Calculated properties

Calculations on a neutral zinc monovacancy (VZn) in trigonal HgMg2Te4Zn (P3m1) (32-atom supercell, elemental reference states) with r2SCAN meta-GGA yield a formation energy E_f of 2.76 eV.
With HSE06 hybrid DFT, we obtain for rhombohedral Al2InN7Sc4 (R-3m) an E_f of -1.45 eV/atom.